Computed values

## magnesium molybdenum oxide (Mg2Mo3O8) (space group P63mc)
hybrid DFT (HSE06) results
remark: doubtful: it includes the strain energy of another functional's geometry
ΔHf: -2.20 eV per atom